Calculated properties

r²SCAN predicts that Ru4NbTa3 in Pmmm, #47 (pressurized to 6 GPa) has a density of states within about 0.2 eV of the Fermi level of 0.781 states/eV per atom.

SevenNet-l3i5 (machine-learned potential) predicts that Mg3SSe2 in P3m1, #156 (under uniaxial strain of -1.5% in the [11-20] direction) has a volume of 25.5 Å³/atom.

PW91 predicts that layered alpha-lithium aluminate has an electron effective mass of 0.54 m_e.

GGA-PBE gives Ru2SrBaO6 in P4/mmm, #123 a density of states within about 0.2 eV of the Fermi level of 0.462 states/eV per atom, a spin polarisation near the Fermi level of -3.06 % and a largest spin moment on one atom of 1.005 μB.

GGA-PBE predicts that In3V3N8 in P-6 (-2.4% biaxial strain in the (0001) plane) has a strain normal to the (0001) plane of 1.479 %.

GGA-PBE predicts that Al2YN3 in P3m1, #156 has a volume of 13.0 Å³/atom.

GGA-PBE predicts that Au2Sc in I4/mmm, #139 has a volume of 18.7 Å³/atom.

GGA-PBEsol predicts that Tl2InGaSe4 in I-42m has a lattice constant a of 7.956 Å, a lattice constant c of 6.607 Å, a density of 7.219 g/cm³ and a mean distance to the nearest neighbour of 2.687 Å.

r²SCAN gives Al2PtRh in P4/mmm, #123 a density of 10.58 g/cm³, a mean distance to the nearest neighbour of 2.611 Å, a lattice constant a of 3.093 Å, a lattice constant c of 5.775 Å and a mean distance from the Pt site to its 8 nearest neighbours of 2.640 Å.

rev-vdW-DF2 gives GaInSbCl in P3m1, #156 a lattice constant a of 3.710 Å, a lattice constant c of 20.10 Å, a density of 4.736 g/cm³, a mean distance to the nearest neighbour of 2.736 Å, a shortest distance from Cl to its first shell of neighbours of 2.659 Å and a longest distance from Cl to its first shell of neighbours of 2.807 Å.

PET-OMAD-S (machine-learned potential) predicts that Cd4PtAuLi2 in R3m, #160 has an elastic constant C44 of 19.40 GPa, a Poisson's ratio (Hill average) of 0.377, a longitudinal speed of sound in a polycrystal of 2.989 km/s, a transverse speed of sound in a polycrystal of 1.327 km/s and an elastic Debye temperature of 172.7 K.

GGA-PBE gives Ru5Si3 in Pbam, #55 (under uniaxial strain of -2.4% in the [001] direction) a calculated band gap of 0.00 eV.

r²SCAN gives an isolated sheet of CuTeMoO6 (remark: doubtful) a hole mass (harmonic mean over directions) of 1.388 m_e.

rev-vdW-DF2 predicts that MgCdTe2 in P-6m2, #187 has a formation energy of -0.40 eV/atom.

GGA-PBE gives PbTi2SnO6 in P4/mmm a calculated smallest direct gap of 1.329 eV.

GGA-PBEsol predicts that Nb2ScYO8 in P2, #3 (+1.5% isotropic strain within the (001) plane) has a hole mass (harmonic mean over directions) of 1.886 m_e, an energy relative to the unstrained cell of 2.138 meV/atom and a mean in-plane stress, positive in tension of 2.364 GPa.

GGA-PBEsol gives Cr3SnO8 in C2/m a magnetic moment of 0.50 μB/atom.

GGA-PBE predicts that Pt3IrSi4 in Pm has a lattice constant a of 5.552 Å, a lattice constant b of 3.610 Å, a lattice constant c of 6.022 Å, a density of 12.24 g/cm³, a mean distance to the nearest neighbour of 2.426 Å and a β of the conventional cell of 90.37 °.

HSE gives aluminum tantalate in Cmmm, #65 a calculated band gap of 3.41 eV.

r²SCAN predicts that SnAgN in P6_3mc, #186 has a density of states within about 0.2 eV of the Fermi level of 0.030 states/eV per atom.

r²SCAN predicts that molybdenum mononitride in P6_3/mmc, #194 (-3% isotropic strain within the (0001) plane) has a density of states within about 0.2 eV of the Fermi level of 0.355 states/eV per atom.

GGA-PBE gives BiIn2Al2As2Sb in Pmm2, #25 (under uniaxial strain of -3% in the [010] direction) a volume of 30.0 Å³/atom.

r²SCAN+rVV10 predicts that LiMg in R-3m, #166 (with the lattice vectors of MgAg) has a density of states within about 0.2 eV of the Fermi level of 0.353 states/eV per atom and a mean Fermi velocity of 9.314 10⁵ m/s.

DFT-LDA gives Al2CoRu in P4/mmm, #123 a volume of 12.0 Å³/atom.

HSE06@PBE gives beta-germanium nitride in P6_3/m, #176 (-1.5% isotropic strain within the (0001) plane) a calculated band gap of 3.87 eV.

GGA-PBE predicts that BiSnAu10 in C2, #5 has a density of states within about 0.4 eV of the Fermi level of 0.314 states/eV per atom.

GGA-PBE gives HfSi4Ge5 in I-4m2, #119 a formation energy of 0.17 eV/atom.

GGA-PBEsol gives Zn6SSe5 in R3 a calculated smallest direct gap of 1.387 eV.

GGA-PBE predicts that TaTiSi4 in F222, #22 (-4.5% isotropic strain within the (001) plane) has a lattice constant a of 4.602 Å, a lattice constant b of 7.960 Å, a lattice constant c of 8.817 Å, a density of 7.016 g/cm³, a mean distance to the nearest neighbour of 2.540 Å and a shortest distance from Ta to its first shell of neighbours of 2.596 Å.

GGA-PBE predicts that barium hexafluorostannate in P2/m, #10 (remark: doubtful) has a hole mass (harmonic mean over directions) of 0.874 m_e.

PET-OMat-S (machine-learned potential) gives HfZrMoN3 in P-3m1 a shear modulus (Hill average) of 92.39 GPa, a Young's modulus (Hill average) of 247.5 GPa, an elastic constant C11 of 361.2 GPa, an elastic constant C12 of 213.4 GPa, an elastic constant C13 of 194.2 GPa and an elastic constant C33 of 386.8 GPa.

HSE gives SnMnSe3 in R3, #146 (under uniaxial strain of +2% in the [0001] direction) a magnetic moment of 0.76 μB/atom.